Simulation summary

monoclinic TiGeSi(0 0 1) surface [C2/c], 4.3 Å thick | DFT-PBE | electronic DOS in a window of about ±0.2 eV centered on the Fermi energy: 0.791 states/eV per atom
orthorhombic ordered CoP0.5As0.5(0 1 0) surface [Pmn21], 5.2 Å thick | DFT-PBEsol | E_surf: 2.00 J/m^2